{"formula": "bare β-Ga2O3(010)", "case": "C atom (in C4F5; bonded to F and C, and to O of the surface) of reacted hexafluorobutadiene (split into F (on Ga) and C4F5 (on Ga and O)), coverage 0.73 per nm²", "xc": "r²SCAN ΔSCF on r²SCAN+rVV10 geometries", "remark": "not checked against measurements; the surface is metastable, as it has a lower form; other products may be lower", "initial-state C 1s binding energy shift with respect to C bound to 2 F and another C in gaseous C4F6 [eV]": 0.73}